1. (100) ScAlGe surface [P4/nmm], 3.9 Å thick film: HSE06 electron work function 4.00 eV
2. (0001) Ti2W3 surface [R-3m], 13.7 Å thick film: EAM (force field) γ_surf 1.83 J m-2
3. (101) Ti3MoCo2 surface [P4/mmm], 5.7 Å thick film: LDA density of electronic states g(E) within roughly 0.2 eV on either side of the Fermi level 1.221 states/eV per atom
4. (110) Ca2AuBi surface [Fm-3m], 7.9 Å thick film: HSE12 calculated VBM–CBM gap 0.00 eV
5. (010) CuBSe2 surface [Pna21], 11.0 Å thick film: PBEsol ionization energy 4.96 eV
6. VRu4Ge3 [I4/mmm]: r2SCAN+D3(BJ)-ATM (remark: doubtful: it includes the strain energy of another functional's geometry) E_f -0.31 eV/atom
7. TiF (titanium monofluoride) [R-3m], 2D sheet, 1 layer thick: r2SCAN+D3(BJ) electron work function 4.10 eV
8. FrKCl2 [R-3m]: HSE06 atomic volume 38.7 Å³/atom
9. In3Ga3PSb5 [Pmm2], neutral In-site vacancy (V_In) (next to 4 Sb), 24-atom host supercell, chemical potentials taken from the elemental phases: PBEsol (remark: doubtful) energy of formation 1.92 eV
10. bcc vanadium, substitutional Ti dopant (Ti_V), 1 of 32 replaced: HSE06 substitution energy E_sub 0.34 eV
11. Ba3Zn4Ga2 [C2/m], neutral Ga-site vacancy (V_Ga), 27-atom host supercell: r2SCAN density of electronic states g(E) within roughly 0.4 eV on either side of the Fermi level 0.788 states/eV per atom
12. (010) Ga2AlAsSe3 surface [Cm], 3.9 Å thick film: LDA electron affinity (EA) 3.50 eV